[GGA-PBEsol] SnS-type monolayer of GeS in its polar form, doped by two symmetric gates, carriers at 300 K, atoms held fixed (remark: not checked against measurements; rough if the carriers fill a light pocket): Fermi level minus the valence band maximum with 10×10¹³ holes per cm² = -411 meV, Fermi level minus the valence band maximum with 3×10¹³ holes per cm² = -142 meV, Fermi level minus the valence band maximum with 1×10¹³ holes per cm² = -48 meV, Fermi level minus the conduction band minimum with 1×10¹³ electrons per cm² = 76 meV, Fermi level minus the conduction band minimum with 3×10¹³ electrons per cm² = 132 meV
[r2SCAN+rVV10] NbOI2-type monolayer of NbOI2 in its polar form, doped by two symmetric gates, carriers at 300 K, atoms held fixed (remark: not checked against measurements; rough if the carriers fill a light pocket): Fermi level minus the valence band maximum with 10×10¹³ holes per cm² = -40 meV, Fermi level minus the valence band maximum with 3×10¹³ holes per cm² = 3 meV, Fermi level minus the valence band maximum with 1×10¹³ holes per cm² = 36 meV, Fermi level minus the conduction band minimum with 1×10¹³ electrons per cm² = 7 meV, Fermi level minus the conduction band minimum with 3×10¹³ electrons per cm² = 56 meV
[DFT-LDA] an NbOI2-type monolayer of NbOCl2 in its polar form, doped by two symmetric gates, carriers at 300 K, atoms held fixed (remark: not checked against measurements; rough if the carriers fill a light pocket): Fermi level minus the valence band maximum with 10×10¹³ holes per cm² = -5 meV, Fermi level minus the valence band maximum with 3×10¹³ holes per cm² = 26 meV, Fermi level minus the valence band maximum with 1×10¹³ holes per cm² = 55 meV, Fermi level minus the conduction band minimum with 1×10¹³ electrons per cm² = 12 meV, Fermi level minus the conduction band minimum with 3×10¹³ electrons per cm² = 65 meV
[GGA-PBEsol] CuInP2S6-type monolayer of CuInP2Se6 in its polar form, the polar form is taken with its dipole pointing up, doped by two symmetric gates, carriers at 300 K, atoms held fixed (remark: not checked against measurements; rough if the carriers fill a light pocket): Fermi level minus the valence band maximum with 10×10¹³ holes per cm² = -153 meV, Fermi level minus the valence band maximum with 3×10¹³ holes per cm² = -63 meV, Fermi level minus the valence band maximum with 1×10¹³ holes per cm² = -8 meV, Fermi level minus the conduction band minimum with 1×10¹³ electrons per cm² = 146 meV, Fermi level minus the conduction band minimum with 3×10¹³ electrons per cm² = 369 meV